formula	symmetry	system	theory	remark	theoretical band gap E_g [eV]	expt.
wurtzite InN	P63mc	+4.5% biaxial strain in the (0001) plane	HSEsol	doubtful: the step to a band edge, which was taken from another method's bands, may not hold here	0.3	unstrained InN (P63mc): band gap 0.69 eV